{"formula": "AgSc4AlSe8", "sg": "P-42m", "xc": "PBEsol", "remark": "without LO-TO splitting", "highest phonon wavenumber at q = 0 (without LO–TO splitting) [cm^-1]": 351}
{"formula": "orthorhombic Fe8 Mn1 Ni3", "sg": "Pmmm, no. 47", "case": "lattice fixed to that of MnFe8Pd3", "xc": "SevenNet-0 (machine-learned potential)", "compression modulus [GPa]": 96}